When TaSbO5 (Cmcm) is calculated with PET-OMat-S (machine-learned potential) (remark: without LO-TO splitting), the highest zone-center phonon is 996 cm⁻¹.

When monoclinic SiGe (P2₁/m) (-2% biaxial strain in the (001) plane) is calculated with HSE06 hybrid DFT, the calculated smallest direct gap is 0.762 eV.

We ran RPBE on orthorhombic Hf₂ZrNbSi₄ (Pmm2) and found that its density of states within about 0.2 eV of the Fermi level is 0.471 states/eV per atom.

When monoclinic InAuSb₂ (C2/m) is calculated with PBEsol+SOC, the density of states within about 0.2 eV of the Fermi level is 0.484 states/eV per atom.